Calculated properties

DFT-r2SCAN predicts that cubic Cr₄MoNb (F4̄3m, #216) has an absorption of a small sphere in water (400 to 700 nm) of 8.0 μm²/μm³ and an absorption of a small sphere in water (700 to 1350 nm) of 2.8 μm²/μm³.